the reaction Ti(NH)Cl2* → Ti(HCl)NCl* on N/Ti-terminated TiN(100) / harmonic transition-state theory on optB88-vdW//rev-vdW-DF2 (remark: the same calculation in rev-vdW-DF2 missed its lab check on barriers) / log10 of the forward rate coefficient in s⁻¹ at 200 °C: -17.6 / log10 of the forward rate coefficient in s⁻¹ at 300 °C: -12.1 / log10 of the forward rate coefficient in s⁻¹ at 400 °C: -8.3 / log10 of the reverse rate constant in s⁻¹ at 300 °C: 11.7